Simulation summary

## orthorhombic CeNi2Cu2Al in Cmmm, (110) slab
RPBE results
RPBE ΔE_ads(*H): -0.65 eV
RPBE ΔE_ads(*S): -2.63 eV
DFT-RPBE ΔΔE_ads(H − S): 1.97 eV